Simulation summary

We ran r2SCAN on ZrCo2Pt in No. 123 and found that its states at the Fermi level is 0.53 per eV per atom.

When BaLaFeO4 in No. 62 is calculated with r2SCAN+U shifted to the HSE06 gap, the onset of direct absorption at 1 per μm is 3.64 eV, the computed onset above band gap is 0.11 eV, the onset of direct absorption at 10 per μm is 4.49 eV, the direct absorption at 589 nm is 0.00 per μm and the efficiency of an ideal solar cell 0.5 μm thick by direct absorption is 0.7 %.